When SrCuAs2 (P4/nmm) is calculated with r2SCAN, the ΔHf is -0.67 eV/atom.